Within DFT (PBEsol), HfN₂Y (R3̄m, No. 166) is found to have a compression modulus of 225 GPa.
trilithium arsenide(0001) surface (P6₃/mmc, No. 194) (3.9 Å slab) was studied in DFT (PBEsol), where its electron affinity (EA) equals 1.86 eV.
strontium dioxide(100) surface (Cmcm, No. 63) (12.9 Å slab) was studied in EV93, where its electron affinity (EA) equals 1.58 eV.
A neutral Pt-on-Ga antisite defect in GaPt₄Sn (P4/mmm, No. 123) (supercell size: 24 atoms) was studied in DFT (PBEsol), where its average DOS within approximately ±0.4 eV of the Fermi level equals 0.496 states/eV per atom.
Within DFT (PBEsol), the (100) surface of RhPt3 (I4/mmm) (9.7 Å film) is found to have a surface energy of 2.39 J m⁻².
Within r2SCAN+SOC, a neutral Al vacancy in ordered Zr₂Ga₀.₅Al₀.₅ (P4/mcc, No. 124) (supercell size: 24 atoms) is found to have an average DOS within approximately ±0.4 eV of the Fermi level of 0.992 states/eV per atom.
A sheet of V2Sn3S10 (C2/m) (2 layers) was studied in HSE03 (remark: doubtful: the cells may be in different spin or electronic states, so their differences needn't come from the stated change), where its ionization energy equals 6.58 eV.
Ti3Ir2CoGa2Al (Amm2) was studied in DFT (PBEsol), where its enthalpy of formation equals -0.75 eV/atom.
N₃ScW (P2₁/m, No. 11) was studied in r2SCAN meta-GGA, where its V/N equals 14.0 Å³/atom.
Within DFT-LDA, SiTiW(100) surface (Pnma, No. 62) (10.0 Å slab) is found to have an E_vac − E_F of 3.05 eV.
Within rev-vdW-DF2, Cu3AsS4 (P-43m) (remark: doubtful: the average over energy may be far from the value at the Fermi level itself, and can even change the other way) is found to have an average DOS within approximately ±0.4 eV of the Fermi level of 0.391 states/eV per atom.
Sr2AgZn (P4/mmm) was studied in DFT-LDA, where its enthalpy of formation equals -0.18 eV/atom.
A Ni atom occupying a Co lattice site in CoIr₇ (Fm3̄m, No. 225) (1 in every 4 substituted) was studied in DFT (PBEsol), where its energy of substitution equals 0.02 eV.
Within HSE06 hybrid DFT, a neutral Mg vacancy in B₂CoMg₂Rh₅ (P4/mbm, No. 127) (supercell size: 40 atoms) is found to have an average DOS within approximately ±0.4 eV of the Fermi level of 0.265 states/eV per atom and a largest local magnetic moment (spin contribution) of 2.476 Bohr magnetons.
Within PET-OMat-S (machine-learned potential), ordered ZnGeP₁.₅Sb₀.₅ (C2, No. 5) is found to have a Θ_D (elastic) of 349.7 K.
The (100) surface of SrCo2PAs (I4mm) (3.8 Å film) was studied in DFT (PBEsol), where its average DOS within approximately ±0.2 eV of the Fermi level equals 0.948 states/eV per atom and its largest local magnetic moment (spin contribution) equals 0.756 Bohr magnetons.
Within MACE-MPA-0 (machine-learned potential), ZrNbW2N4 (P-6m2) (remark: doubtful: it relaxed to a cell whose proportions differ from the given one's by over 8%) is found to have an enthalpy of formation of -0.75 eV/atom.
Within r2SCAN meta-GGA, a Pt atom occupying a Pd lattice site (site 2 of 2) in CoPd₃ (I4/mmm, No. 139) (1 in every 24 substituted) (remark: doubtful: the cells may differ in a second way, such as a distortion that only some of them made, so their differences needn't come from the stated change) is found to have an a-axis lattice constant of 3.884 Å, a c of 7.560 Å, an average distance from the dopant site to its 12 nearest neighbors of 2.717 Å and a lattice volume change on a per-atom basis of 0.373 %.
Within SevenNet-l3i5+D3(BJ) (machine-learned potential), Sc2CF2 (R-3m) is found to have an elastic stiffness constant C44 of 21.37 GPa and a polycrystalline Poisson's ratio ν (Hill average) of 0.280.
CsPdRbSe₂(010) surface (Imm2, No. 44) (19.0 Å slab) was studied in r2SCAN meta-GGA, where its surface energy equals 0.43 J m⁻².
WMo2VTe8 (P-6m2) was studied in r2SCAN+rVV10, where its largest local magnetic moment (spin contribution) equals 1.240 Bohr magnetons.
Within DFT (PBEsol), IrRu₈ (I4/mmm, No. 139) is found to have a V/N of 13.4 Å³/atom.
Ga₂Ge₂O₇ (P2₁/c, No. 14) was studied in DFT-LDA (remark: doubtful), where its hole eff. mass (directional harmonic avg.) equals 2.016 m₀.
A Bi atom occupying a Ge lattice site in wurtz-stannite Ag₂CdGeS₄ (1 in every 4 substituted) was studied in SCAN+rVV10 (remark: doubtful: it includes the strain energy of another functional's geometry), where its energy of substitution equals 1.81 eV.